At the GGA-PBEsol level, tetragonal indium aluminum phosphide In₅AlP₆ in P-4m2 (at a pressure of 3 GPa) shows a cell length a of 4.057 Å, a c-axis length of 17.16 Å, a calculated density of 4.626 g cm⁻³, a ⟨d_NN⟩ of 2.471 Å, a d_min(In–first shell) of 2.504 Å and a longest In–neighbour distance in the first coordination sphere of 2.512 Å.
At the GGA-PBEsol level, cubic perovskite SrFeO3 in Pm-3m (spins alternating (001) planes) shows a cell length a of 3.800 Å, a calculated density of 5.795 g cm⁻³ and a ⟨d_NN⟩ of 2.053 Å. In experiments on SrFeO3 (perovskite type, Pm-3m), a = 3.869 Å. In experiments on SrFeO3 (perovskite, Pm-3m), the density is 5.488 g/cm³ (from unit-cell volume).